Computed values

Within DFT (r2SCAN), zinc bromide (P41212) is found to have a magnetic moment per atom of 0.00 μB/atom.
Within DFT (r2SCAN), ZrRh3B (Pm-3m) is found to have a magnetic moment per atom of 0.00 μB/atom.
Within DFT (r2SCAN), Mn3AgAu (P4/nmm) is found to have a magnetic moment per atom of 0.00 μB/atom.
Ba4AlSi3 (Pmc21) was studied in DFT (r2SCAN), where its magnetic moment per atom equals 0.05 μB/atom.
BaNH (P4/nmm) was studied in r2SCAN+rVV10, where its magnetic moment per atom equals 0.00 μB/atom.
Within DFT (r2SCAN), NaWO3 (Pm-3m) is found to have a magnetic moment per atom of 0.00 μB/atom.
Within DFT (r2SCAN), titanium(III) oxyfluoride (P4/mmm) is found to have a magnetic moment per atom of 0.00 μB/atom.
Within DFT (r2SCAN), BaNdO(BO3) (Amm2) (remark: 4f moments left out) is found to have a magnetic moment per atom of 0.00 μB/atom.
WMo2Te6 (Cm) was studied in HSE06+D3, where its magnetic moment per atom equals 0.00 μB/atom.
zinc gallium telluride (I-42m) was studied in DFT (r2SCAN), where its magnetic moment per atom equals 0.00 μB/atom.
TlTiTaSe4 (P3m1) was studied in DFT (r2SCAN), where its magnetic moment per atom equals 0.00 μB/atom.
Within DFT (r2SCAN), K2Sn2SbAs (Pmc21) is found to have a magnetic moment per atom of 0.00 μB/atom.
Within DFT (r2SCAN), rock salt neodymium nitride (remark: 4f moments left out) is found to have a magnetic moment per atom of 0.00 μB/atom. In the lab, it shows a saturation moment per atom of 1.55 μB (NaCl type, 0 K).
Within DFT (r2SCAN), TiSnSb (Fmmm) is found to have a magnetic moment per atom of 0.00 μB/atom.
Within DFT (r2SCAN), Hg3TiMoO2F8 (P1) is found to have a magnetic moment per atom of 0.00 μB/atom.
Within DFT (r2SCAN), ThRuSb (P-62m) is found to have a magnetic moment per atom of 0.00 μB/atom.
Within DFT (r2SCAN), Sr2Ca3Ge3 (Fmmm) is found to have a magnetic moment per atom of 0.00 μB/atom.
Ca3Ag4Pb2 (P-6m2) was studied in DFT (r2SCAN), where its magnetic moment per atom equals 0.00 μB/atom.
Cs2TlIrBr6 (Fm-3m) was studied in DFT (PBEsol), where its magnetic moment per atom equals 0.00 μB/atom.
YHgTlPb (Pmmm) was studied in DFT (r2SCAN), where its magnetic moment per atom equals 0.00 μB/atom.
LuRh3 (P63/mmc) was studied in DFT (r2SCAN), where its magnetic moment per atom equals 0.00 μB/atom.
PrPd2In7 (I4/mmm) was studied in r2SCAN+rVV10 (remark: 4f moments left out), where its magnetic moment per atom equals 0.00 μB/atom.
Within DFT (r2SCAN), As8O11 (P1) is found to have a magnetic moment per atom of 0.00 μB/atom.
Within hybrid DFT (HSE06), In2AlAsTe3 (Pmm2) is found to have a magnetic moment per atom of 0.00 μB/atom.
CsCd13 (Fm-3c) was studied in DFT (r2SCAN), where its magnetic moment per atom equals 0.00 μB/atom.
SrAu2Ge2 (I4/mmm) was studied in DFT (r2SCAN), where its magnetic moment per atom equals 0.00 μB/atom.
CaCdGe (P-62m) was studied in DFT (r2SCAN), where its magnetic moment per atom equals 0.00 μB/atom.
Within DFT (PBEsol), ScPd5Be2 (I4/mmm) is found to have a magnetic moment per atom of 0.00 μB/atom.
Within r2SCAN+rVV10, manganese phosphorus trisulfide (C2/m) is found to have a magnetic moment per atom of 0.00 μB/atom.
Within r2SCAN+rVV10, SrCd2SbP (P21/m) is found to have a magnetic moment per atom of 0.00 μB/atom.
CaNbO2N (Cc) was studied in DFT (r2SCAN), where its magnetic moment per atom equals 0.00 μB/atom.
Within DFT (r2SCAN), NaBa3Bi4O12 (Im-3m) is found to have a magnetic moment per atom of 0.00 μB/atom.